BaCuScTe3 [Cmcm, no. 63] | r²SCAN+rVV10 | average volume per atom 29.0 Å3/atom
AcNbO4 [I41/a] | r²SCAN+rVV10 | average volume per atom 15.1 Å3/atom